Q: What does transition-state theory on HSE06-D3(BJ)//r²SCAN+rVV10 give for W(CO)6 adsorbed on a full inhibitor layer of (dimethylamino)trimethylsilane (bound by SiMe3(NMe2) + H* → SiC3H9* + C2H7N; 2.8 per nm²) on amorphous SiO2 with 4.1 OH per nm² (1.45 nm² cell, gas at 10 Pa) (remark: not checked against measurements; one patch of a glass that a learned potential made; the slab has a lower form; with estimated vibrations)?
A: The log10 of the equilibrium fractional coverage by the intact molecule, ignoring reactions (250 °C) is -7.4.